When the (001) surface of Ti6CrGa5 (Immm) (12.0 Å film) is calculated with HSE06 hybrid DFT, the electron work function is 4.40 eV. We ran HISS on a (110) surface slab of HfZr2Ag (approx. thickness 9 Å, Nb instead of the outermost Zr) and found that its electron work function is 3.71 eV. When the (11-20) surface of MgSc2O (R3m) (6.4 Å film) is calculated with DFT-LDA, the electron work function is 3.17 eV. We ran HISS on the (110) surface of Mg3HfNi4 (P4/mmm) (10.9 Å film) and found that its electron work function is 4.03 eV.